Simulation summary

r²SCAN ΔSCF on r²SCAN+rVV10 geometries run on bare TiN(100), surface Ti atom (bonded to 5 N, and to 2 C of the adsorbate; 0.1 Å below the adsorbate-free surface's top heavy atom) beside intact adsorbed C2H4, coverage 0.86 per nm² (remark: its lab check passed, but had no case like this) finished: core-level Ti 2p3/2 binding-energy shift (relative to the substrate's own line) = 0.06 eV, initial-state part of the Ti 2p3/2 shift (relative to the substrate's own line) = 0.15 eV, final-state (screening) part of the Ti 2p3/2 shift (relative to the substrate's own line) = -0.09 eV